Calculated properties

Ca3SiSe [P3m1] was studied in DFT (PBE), where its E_f equals -0.82 eV/atom.
BaCaSb4 [Pm] was studied in DFT (PBE), where its E_f equals -0.66 eV/atom.
ZrGe2SiO8 [Cmmm, No. 65] was studied in DFT (PBEsol), where its E_f equals -2.37 eV/atom.
Bi3GaSc2 [P-6m2, No. 187] was studied in DFT (PBE), where its E_f equals -0.31 eV/atom.
Within DFT (PBEsol), HgZnSeTe [Pmm2, No. 25] is found to have an E_f of -0.34 eV/atom.
Al2GaB3As6 [P3m1, No. 156] was studied in MACE-MPA-0 (machine-learned potential), where its E_f equals 0.02 eV/atom.
Co2ZnTe4 [Fd-3m, No. 227] was studied in PET-OMat-S (machine-learned potential), where its E_f equals -0.21 eV/atom.
Ga3In2P5 [C2, No. 5] was studied in SevenNet-l3i5 (machine-learned potential), where its E_f equals -0.34 eV/atom.